First-principles data

RuSeS in P213; HSE; theoretical band gap 1.44 eV
orthorhombic Al2CrO5 in Cmcm; HSE; theoretical band gap 2.55 eV